Computed values

La6Ag5Al [Cmmm] by optPBE-vdW (remark: doubtful: it includes the strain energy of another functional's geometry) → E_f -0.3 eV/atom
Ir4Sb3AsS4 [R3] by LDA (remark: doubtful: it includes the strain energy of another functional's geometry) → E_f -0.6 eV/atom
Hf3RhS6 (11-20) surface [R-3], film 6.1 angstroms in thickness by HSE06 (remark: doubtful: it includes the strain energy of another functional's geometry) → specific surface energy 0.6 J/m²
SiBiTe3 [R-3], atomically thin sheet, thickness of 2 layers by MS1 → E_vac − E_VBM 5.2 eV
Ni3S2 [R32], (0001) surface, 4.7 Å film by r²SCAN+rVV10 → density of electronic states g(E) within roughly 0.2 eV on either side of the Fermi level 1.160 states/eV per atom
La2YScO6 [P21/c], (010) surface, 11.8 Å film by r2SCAN → average nearest-neighbor distance ⟨d_NN⟩ 2.163 Å, height difference between the highest and lowest nuclei in the film 10.67 Å, smallest interatomic separation 1.986 Å
Ta7Mo [I4/mmm] by SevenNet-0 (machine-learned potential) → polycrystalline shear modulus in the Voigt-Reuss-Hill approximation 17.89 GPa, E_VRH 52.16 GPa, C11 226.7 GPa, C12 199.8 GPa, C13 187.8 GPa, C33 242.0 GPa
Zr2AuB2 (110) surface [Cmmm], film 6.1 angstroms in thickness by MVS → density of electronic states g(E) within roughly 0.2 eV on either side of the Fermi level 0.626 states/eV per atom
SrLaPd2As2 [Imm2] by SevenNet-0 (machine-learned potential) → volume per atom 23 Å3/atom
PrCo2B2 (101) surface [I4/mmm], film 9.9 angstroms in thickness by PBEsol+SOC (remark: doubtful) → density of electronic states g(E) within roughly 0.2 eV on either side of the Fermi level 1.610 states/eV per atom
MgAu5Ag2 [C2/m], neutral Mg vacancy, 32-atom cell by LDA → density of electronic states g(E) within roughly 0.4 eV on either side of the Fermi level 0.290 states/eV per atom
manganese antimony telluride [P-1], In_Mn center (site 2 of 2), substitution level 1/4 by HSE06 (remark: not the ground state; doubtful: it includes the strain energy of another functional's geometry) → substitutional energy 0.8 eV
MgRhZn, (001)-oriented film, ~14 Å thick, indexed on the ordered crystal's axes, outermost Mg replaced by Ag by PBEsol → density of electronic states g(E) within roughly 0.2 eV on either side of the Fermi level 0.372 states/eV per atom
Rb2NaP (10-10) surface [P6_3/mmc], film 18.2 angstroms in thickness by BLYP → WF 1.1 eV
VMo, (001)-oriented film, ~12 Å thick ({100} of the parent cubic lattice), outermost Mo replaced by Re by HSE06 → density of electronic states g(E) within roughly 0.2 eV on either side of the Fermi level 0.796 states/eV per atom
CaCu2P2 [I4/mmm] by r2SCAN → density of electronic states g(E) within roughly 0.4 eV on either side of the Fermi level 0.261 states/eV per atom
Pd14CuBi [Amm2], neutral Cu-on-Pd antisite (site 6 of 7), 32-atom cell, from the pure elements by r2SCAN → ΔE_f 0.1 eV
MgCrF6 [P312] by PET-OMat-S (machine-learned potential) → polycrystalline shear modulus in the Voigt-Reuss-Hill approximation 33.98 GPa, E_VRH 84.59 GPa, C11 83.66 GPa, C12 34.53 GPa, C13 35.93 GPa, C33 125.4 GPa
BiSbS4 [Cm] by rev-vdW-DF2 → E_f -0.4 eV/atom
RuCo2CuAl4 [R-3m], V_Co^× center, supercell of 32 atoms by HSE06 → density of electronic states g(E) within roughly 0.4 eV on either side of the Fermi level 0.360 states/eV per atom
Cd4Zn3S5Te2 [R3m], Te_Zn^× center (site 2 of 3), pure-element reservoirs, 42-atom supercell by vdW-DF2 (remark: doubtful: it includes the strain energy of another functional's geometry) → ΔE_f 3.7 eV
Mg2Cd4SSe5 [Pm] by GW (G0W0@r²SCAN) → computed largest eigenvalue gap in the neighborhood of the Fermi level 2.118 eV, computed HOMO-LUMO energy gap ΔE_HL 2.118 eV
HgZn2S3 [P21], Bi substituting for Hg, 1 in 4 by HSE06 (remark: doubtful: it includes the strain energy of another functional's geometry) → substitutional energy 1.7 eV
scheelite-type lutetium vanadate [I4_1/a], La_V center, 12.5% La-doped by AM05+U → net spin magnetic moment per cell 1.999 μ_B